compound; symmetry; method; result
RhCoZrHf; F-43m; r2SCAN; "magnetisation 0.29 T; spin polarisation at Fermi level 24 %"
Pt2CaGe; Cmcm; r2SCAN; states at the Fermi level 0.40 per eV per atom
K3NiNp2O9; P3m1; r2SCAN+U; net moment 0.00 μB/atom
Al4Zn2Ti3; C2/m; r2SCAN; "permittivity at 633 nm (ε1) 4.3; permittivity at 633 nm (ε2) 14"
Ga2Ni8Si; C2/m; r2SCAN; resistivity times mean free path along worst axis 9.96 ×10⁻¹⁶ Ω m²
AlInBa3Ge2; Imm2; r2SCAN; states at the Fermi level 0.38 per eV per atom
Y2ZnIn3; P63/mmc; r2SCAN; "permittivity at 633 nm (ε1) 5.8; permittivity at 633 nm (ε2) 22"
ZnPdGd; P-62m; r2SCAN; "shear modulus 29.1 GPa; Young's modulus 79.0 GPa; Poisson ratio 0.36; density 9.17 g/cm³; hydrostatic bulk modulus 93.1 GPa; universal anisotropy index 0.19"